## orthorhombic Mn2Pt5Zn(100) in Pbam, 10.9 Å film
r2SCAN results
surface energy: 2.12 J/m2

## rhombohedral CaHf4S8 in R-3m, point defect Cr_{Hf} (site 1 of 2), 1 in 8
HSE06 results
net spin moment of the cell: 3.857 μB
largest spin moment on one atom: 3.570 μB

## tetragonal ZrCoGe(001) in P4/nmm, 12.8 Å film
LDA results
density of states within about 0.2 eV of the Fermi level: 0.828 states/eV per atom

## orthorhombic HfZr3Ti4As4 in Amm2
r2SCAN results
mean distance from Hf to its 5 nearest neighbours: 2.779 Å

## tetragonal Ba2AgIn7 in P-4m2, neutral point defect v_{In} (site 4 of 5), 30-atom cell, from the pure elements
rev-vdW-DF2 results
remark: doubtful: it includes the strain energy of another functional's geometry
formation energy: 0.41 eV

## AlB2-type yttrium diboride, point defect W_{Y}, 1 in 18
r2SCAN results
density of states within about 0.4 eV of the Fermi level: 0.268 states/eV per atom

## monoclinic FePt3Ga(100) in C2/c, 8.7 Å film
r2SCAN results
mean distance to the nearest neighbour: 2.549 Å
distance between the film's outermost nuclei: 6.795 Å
shortest distance between two atoms: 2.498 Å

## rhombohedral BaMg2Ag2Ga2(10-11) in R-3m, 3.9 Å film
HSE06 results
calculated band gap: 0.00 eV

## Fe3Ga, (10-10)-cut slab, about 13 Å thick, with Co for the outermost Fe
HSE06 results
remark: doubtful
work function: 4.76 eV

## tetragonal Pt2NiGa in P4/mmm, point defect Sn_{Ga}, 1 in 8
optB86b-vdW results
remark: doubtful: the cells may be in different spin or electronic states, so their differences needn't come from the stated change
net spin moment of the cell: 4.371 μB

## CuSO4 in P21/m, sheet, 2 layers
r²SCAN+D3(BJ) results
remark: not the ground state
largest spin moment on one atom: 0.670 μB

## orthorhombic Hf5NbRu6(001) in Immm, 6.8 Å film
HSE06 results
calculated band gap: 0.00 eV

## L1₂-ordered Pt3Ag, point defect Rh_{Ag}, 1 in 8
r²SCAN+SOC results
density of states within about 0.4 eV of the Fermi level: 0.944 states/eV per atom

## rhombohedral PtNi3O6 in R3, point defect Pd_{Ni} (site 3 of 3), 1 in 12
PBEsol results
substitution energy: 1.47 eV

## Zr2TaSe5Te in Cm, sheet, 1 layer
r²SCAN+D3(BJ)-ATM results
calculated band gap: 0.00 eV

## rhombohedral Pt3Ag2 in R-3m, neutral point defect v_{Ag}, 35-atom cell, Pt-rich
PET-OMat-S (machine-learned potential) results
formation energy: 0.74 eV

## rhombohedral Ti4C3Bi(11-20) in R-3m, 6.3 Å film
r²SCAN+SOC results
density of states within about 0.2 eV of the Fermi level: 0.645 states/eV per atom

## tetragonal La5SiTe4 in I4/m
PBEsol results
lowest optical phonon at the zone centre (negative if imaginary): 53.35 cm⁻¹

## tetragonal Ag7Cu3(101) in P4/mmm, 8.5 Å film
LDA results
work function: 4.65 eV

## triclinic ZrS2I2 in P-1
LDA results
remark: doubtful: it includes the strain energy of another functional's geometry
formation energy: -1.38 eV/atom

## monoclinic WPt3Ni in C2/c
SevenNet-0 (machine-learned potential) results
remark: without LO-TO splitting
highest zone-center phonon frequency: 165 cm-1

## monoclinic Pt3Cu8 in C2/m, neutral point defect Cu_{Pt} (next to 11 Cu and 1 Pt), 33-atom cell, Pt-rich
r2SCAN results
formation energy: 0.61 eV

## B1 zinc(II) oxide(110), 4.5 Å film
r2SCAN results
mean distance to the nearest neighbour: 2.086 Å
distance between the film's outermost nuclei: 2.897 Å
shortest distance between two atoms: 2.077 Å

## InGa6P2As5 in Imm2, Ge substituting for Ga (site 5 of 6), 1 in 12
r²SCAN+D3(BJ) results
substitution energy: 1.74 eV